Calculated properties

Q: What does MACE-MPA-0 (machine-learned potential) give for VFe2Al [Fm-3m]?
A: The longitudinal wave velocity of the polycrystalline aggregate is 7.647 km s⁻¹, the speed of sound (shear waves, polycrystal) is 4.387 km s⁻¹ and the Θ_D (elastic) is 638.5 K.

Q: What does MACE-MPA-0 (machine-learned potential) give for Ba2YNbO6 [Fm-3m]?
A: The longitudinal wave velocity of the polycrystalline aggregate is 6.182 km s⁻¹, the speed of sound (shear waves, polycrystal) is 3.416 km s⁻¹ and the Θ_D (elastic) is 452.8 K.